[r2SCAN+rVV10] fluorinated monoclinic HfO2(-111) surface at a F coverage of 18.3 nm⁻², ligand transfer F* + SiBr4 → Br* + SiFBr3, which hands Br to a top Hf atom (originally bonded to 5 F and 3 O), periodic surface cell, 1.31 nm² in area (remark: the starting site has a lower form; the surface is metastable, as it has a lower form): interatomic Br-Hf distance in the activated complex (bond made by the reaction) = 2.81 Å, interatomic Si-F distance in the activated complex (bond made by the reaction) = 1.83 Å, Si-Br separation at the saddle point (bond broken in the reaction) = 2.55 Å, F–Hf distance at the saddle point, shorter of two bonds broken by the reaction = 2.13 Å, F–Hf distance at the saddle point, longer of two bonds broken by the reaction = 3.47 Å, lower bound on the barrier's imaginary frequency along the reaction coordinate at the transition state = 26 cm^-1